PBEsol gives Sc$_5$ZrRh$_4$ (No. 123) a density of states within about 0.4 eV of the Fermi level of 0.670 states/eV per atom.